Simulation summary

r²SCAN+U predicts that CoBO₃ in #167 has a strongest infrared line of 1251 cm-1, a strongest infrared line's intensity of 2476 km/mol, a total infrared intensity of 3665 km/mol and a highest polar longitudinal frequency of 1358 cm-1.
r²SCAN predicts that Mg2SnSiP4 in I-4 has a rms displacement at 298 K (P, c) of 0.096 Å and a rms displacement at 298 K (P, perpendicular to c) of 0.091 Å.